| formula | system | functional | remark | result |
|---|---|---|---|---|
| SiO₂(101) surface (α-cristobalite) bearing 4.9 OH/nm² as single silanols | reaction O-Ni(C5H5)* + HCOOH → O-Ni(O2CH)* + CpH (co-reactant's ligand exchange; following O-H* + NiCp2 → O-Ni(C5H5)* + CpH; the grafted Ni is bonded to one O of the surface), 1.63 nm² supercell | transition-state theory on ωB97M-V//r2SCAN+rVV10 | r2SCAN+rVV10 missed its lab check on barriers; a barrierless path may exist; a higher saddle may lie on the way; a spin crossing wasn't calculated; the products lie above the transition state | log10 of the rate in s⁻¹ per unoccupied site for gas-phase reactant at 1 Torr crossing the barrier at 100 °C -6.4; log10 of the rate in s⁻¹ per unoccupied site for gas-phase reactant at 1 Torr crossing the barrier at 200 °C -5.1; log10 of the rate in s⁻¹ per unoccupied site for gas-phase reactant at 1 Torr crossing the barrier at 300 °C -4.2; log10 of the rate in s⁻¹ per unoccupied site for gas-phase reactant at 1 Torr crossing the barrier at 400 °C -3.5; log10[k(100 °C)/s⁻¹], starting from the adsorbed state -5.8; log10[k(200 °C)/s⁻¹], starting from the adsorbed state -2.0 |
| 2×2 adatom structure of clean Ge(111) | reaction GeH3CH3(g) → GeH2CH3* + H* (dissociative adsorption; GeH2CH3 goes to the Ge rest atom and H to the Ge adatom) at an adatom and the nearest rest atom (bare Ge and bare Ge), 1.66 nm² supercell | transition-state theory on rev-vdW-DF2//r2SCAN+rVV10 | r2SCAN+rVV10 missed its lab check on barriers; a lower path may exist | log10 of the rate in s⁻¹ per unoccupied site for gas-phase reactant at 1 Torr crossing the barrier at 300 °C -3.6; log10 of the rate in s⁻¹ per unoccupied site for gas-phase reactant at 1 Torr crossing the barrier at 400 °C -2.9; log10 of the rate in s⁻¹ per unoccupied site for gas-phase reactant at 1 Torr crossing the barrier at 500 °C -2.3; log10[k(300 °C)/s⁻¹], starting from the adsorbed state 4.0; log10[k(400 °C)/s⁻¹], starting from the adsorbed state 5.0; log10[k(500 °C)/s⁻¹], starting from the adsorbed state 5.7 |
| (110) surface of silicon with every outermost atom terminated by a single hydrogen atom | etch step I2(g) → I (on a further Si) + I (on a further Si), with the surface's Si-Si parted, and Si-H formed (the first reaction of I2 near the Si-Si back bond of (*Si)(*SiH)2SiI), cell area 1.25 nm² | transition-state theory on RPBE//r2SCAN+rVV10 | r2SCAN+rVV10 missed its lab check on barriers; a lower path may exist; another bond may react more easily | log10 of the forward rate per vacant site (s⁻¹) from the gas at a reactant partial pressure of 1 Torr and 25 °C -27.8; log10 of the forward rate per vacant site (s⁻¹) from the gas at a reactant partial pressure of 1 Torr and 250 °C -15.2; log10 of the forward rate per vacant site (s⁻¹) from the gas at a reactant partial pressure of 1 Torr and 600 °C -8.4 |
| hydroxylated (0001) surface of α-Al₂O₃ with a bridging OH density of 15.3 nm⁻² | reaction O-WCl4* + H2O → O-WCl3(OH)* + HCl (co-reactant's ligand exchange; following O-H* + WCl5 → O-WCl4* + HCl; the grafted W is bonded to one O of the surface), 1.37 nm² supercell | transition-state theory on ωB97M-V//r2SCAN+rVV10 | r2SCAN+rVV10 missed its lab check on barriers | log10 of the rate in s⁻¹ per unoccupied site for gas-phase reactant at 1 Torr crossing the barrier at 100 °C -2.6; log10 of the rate in s⁻¹ per unoccupied site for gas-phase reactant at 1 Torr crossing the barrier at 200 °C -1.7; log10 of the rate in s⁻¹ per unoccupied site for gas-phase reactant at 1 Torr crossing the barrier at 300 °C -1.1; log10 of the rate in s⁻¹ per unoccupied site for gas-phase reactant at 1 Torr crossing the barrier at 400 °C -0.6; log10[k(100 °C)/s⁻¹], starting from the adsorbed state -0.6; log10[k(200 °C)/s⁻¹], starting from the adsorbed state 2.1 |